Calculated properties

compound  case  theory  remark  result
a 3-atom Zn cluster on monolayer MoS2  lowest heaped or upright form  r2SCAN+rVV10  the heaped form may be barely stable, or a saddle  shortest Zn-Zn distance within the cluster 2.52 Å; shortest distance to a surface S atom 2.64 Å; net Bader charge on the cluster 0.50 e; net Hirshfeld spin moment on the cluster 0.0 μB; adhesion energy against the free cluster frozen in this shape (positive if bound) 0.64 eV
Zn_6/ZnO(10-10) (wurtzite, bare surface)  most stable isomer lying flat on the surface  r2SCAN+rVV10  -  shortest Zn-Zn distance within the cluster 2.42 Å; shortest distance to a surface O atom 1.96 Å; net Bader charge on the cluster 1.55 e; net Hirshfeld spin moment on the cluster 0.0 μB; adhesion energy against the free cluster frozen in this shape (positive if bound) 6.30 eV
2-atom Zn cluster on Ru(0001) covered by a full monolayer of H in fcc hollow sites  most stable structure that is 3D or stands on the surface  r2SCAN+rVV10  -  shortest Zn-Zn distance within the cluster 2.41 Å; shortest distance to a surface H atom 1.95 Å; net Bader charge on the cluster 0.60 e; net Hirshfeld spin moment on the cluster 0.0 μB; adhesion energy against the free cluster frozen in this shape (positive if bound) 1.70 eV